Crystal; Symmetry; Method; Remark; Mixing enthalpy with respect to P21/m AsSeBr and P21/m AsSBr [meV per atom]
As4Se3SBr4; Cm; SCAN; doubtful: it includes the strain energy of another functional's geometry; 7.818